DFT results

With r2SCAN meta-GGA, we obtain for an O atom (bonded to 1 In, 1 Ga and 1 Zn; 3.76 Å from the defect) at interstitial H (charge +1; as a hydroxyl; nearest metals Ga at 2.5 Å, Zn at 2.7 Å, In at 2.9 Å, Ga at 3.0 Å and In at 3.0 Å) in amorphous InGaZnO4 of low density (5.24 g/cm³) (remark: such values missed their lab check; a learned potential made the glass) a C_Q (e²qQ/h) of ¹⁷O of 4.68 MHz and an EFG asymmetry parameter η of 0.70.